Task: estimate the ωB97M(2) with measured sublimation enthalpies and rev-vdW-DF2's formation energy of the solid result for the reaction Al(C2H5)3(g) + NiCp(NO)(g) → NiAl(s) + 5 C2H4(g) + CO(g) + 1/2 N2(g) (remark: the same calculation in ωB97M-V missed its lab check).
Answer: reaction enthalpy at 298 K 0.10 eV

Task: estimate the ωB97M-V with measured sublimation enthalpies and rev-vdW-DF2's formation energy of the solid result for the reaction W((CH3)3CN)2(N(CH3)2)2(g) + 3 SiH2I2(g) → WSi2(s) + 2 CH3C(CH2)CH3(g) + 2 CH3NCH2(g) + SiI2(g) + 2 NH3(g) + 4 HI(g) (remark: this method missed its lab check).
Answer: reaction enthalpy at 298 K 4.35 eV

Q: What does ωB97M(2) with measured sublimation enthalpies give for the reaction Pt(MeCp)(CH3)3(g) + 9 H2O(g) → Pt(s) + 9 CO(g) + 17 H2(g) (remark: the same calculation in ωB97M-V missed its lab check)?
A: The reaction enthalpy at 298 K is 10.54 eV.

Task: estimate the CCSD(T) with measured sublimation enthalpies and rev-vdW-DF2's formation energy of the solid result for the reaction 3 RhF6(g) + 17/4 Si2H6(g) → Rh3Si4(s) + 9/2 SiF4(g) + 51/4 H2(g).
Answer: reaction enthalpy at 298 K -63.56 eV